| crystal | symmetry | theory | shortest Pt–neighbor distance in the first coordination shell [Å] | distance from platinum to the furthest atom in its first coordination sphere [Å] |
|---|---|---|---|---|
| PtNi3Ge2Si2 | Pm | PBE | 2.373 | 2.919 |
| monoclinic Ni3PtSi4 | Pm | PBE | 2.387 | 2.798 |
| monoclinic Pt4GeSi3 | Pm | PBE | 2.419 | 3.034 |